DFT results

crystal & system & functional & remark & result \\
\hline
unsupported (110) nanosheet of 16 cation layers taken from cubic rock-salt AlN (Fm-3m) & no adsorbates & r2SCAN+rVV10 & not checked against measurements & CN_eff (cation layer 7 from the surface, two-face average) 6.0; CN_eff (cation layer 8 from the surface, two-face average) 6.0 \\
freestanding (011)-oriented HfO₂ thin film 8 cation layers thick, cut from the ferroelectric orthorhombic Pca2_1 phase & c as the polar axis, uptake of 2 H₂O per surface plus transfer of 1 H⁺ from the positive to the negative surface, cell area 37 Å² & r2SCAN+rVV10 & not checked against measurements & effective CN in cation plane 7, counted from the surface toward which the polarization points 6.7; effective CN in cation plane 8, counted from the surface toward which the polarization points 6.2 \\
unsupported (100) nanosheet of 8 cation layers taken from cubic rock-salt MgO (Fm-3m) & 2×2 surface unit cell, area 35 Å², HCl adsorbed on both sides, 2 on each & r2SCAN+rVV10 & not checked against measurements; sensitive to the arrangement of H & layer-resolved ECoN, cation layer 7 from the higher-E_vac surface 5.9; layer-resolved ECoN, cation layer 8 from the higher-E_vac surface 5.3 \\
freestanding (011)-oriented Hf₀.₅Zr₀.₅O₂ thin film 8 cation layers thick, cut from the ferroelectric orthorhombic Pca2_1 phase & polar axis c, Hf and Zr in alternate planes, at -1.5% biaxial strain, bare, faces named by its polarization as cut & r2SCAN+rVV10 & not checked against measurements; the film left that phase as it relaxed, and what it became depends on the search & effective CN in cation plane 7, counted from the surface toward which the polarization points 6.6; effective CN in cation plane 8, counted from the surface toward which the polarization points 5.7 \\
freestanding (101)-oriented ZrO₂ thin film 8 cation layers thick, cut from the ferroelectric orthorhombic Pca2_1 phase & spontaneous polarization along c, positive termination gains 1 F⁻ and negative termination has 1 O swapped for F, both per 37 Å² & r2SCAN+rVV10 & not checked against measurements & effective CN in cation plane 7, counted from the surface toward which the polarization points 6.5; effective CN in cation plane 8, counted from the surface toward which the polarization points 5.1 \\